First-principles data

compound, symmetry, system, functional, remark, result
a free-standing (010) film of 6 cation layers cut from monoclinic (P21/c) HfO2, -, with 2 NH3 taken up on each face per 26 Å² cell, r2SCAN on r2SCAN+rVV10 geometries, not checked against measurements, "surface energy σ (mean of both faces, relative to the crystal and free NH3 at 0 K) 0.73 J/m²; E_form from bulk monoclinic P21/c and free molecular NH3 at 0 K 199.9 meV per cation; energy of adsorption on the initially bare film, per NH3 (negative when energetically favoured) -0.686 eV"
the reaction IrF* → Ir* + F* on Ir(111) precovered with 7.8 O per nm², -, 1.03 nm² cell, rev-vdW-DF2, "the barrier may be too high, as the path starts above the reactants' lowest state", d(Ir–F) at the transition state for the bond being cleaved 2.92 angstrom; TS imaginary mode frequency with a frozen slab (absolute value) 11 cm-1; q_Bader(ads) at the TS 0.34 e; ZPE difference between transition state and initial state -0.02 eV
beta-Si3N4, P63/m, "C interstitial, net spin 1 μB at charge +1 and 2 μB at charge 0, in a metastable form at charge +1", HISS, one vibration describes it poorly; from an extrapolated curve; such values missed their lab check, Huang–Rhys factor S for relaxation in charge state +1 from the geometry of charge state 0 21
amorphous In-Ga-Zn oxide (In:Ga:Zn = 4:2:3), -, "O atom (bonded to 2 In, 1 Ga and 1 Zn; 2.77 Å from the defect) at an O vacancy (charge 0; the missing O was bonded to 3 In and 1 Zn; nearest metals In at 1.9 Å, In at 2.2 Å, Zn at 2.3 Å, In at 2.3 Å and Zn at 3.2 Å)", r2SCAN, not checked against measurements; a learned potential made the glass; it may ionize in a larger cell; with the core hole its sign may differ, initial-state ΔBE(O 1s) vs. the O mean in the defect-free film 0.15 eV; initial-state ΔBE(O 1s) vs. the same atom without the defect 0.27 eV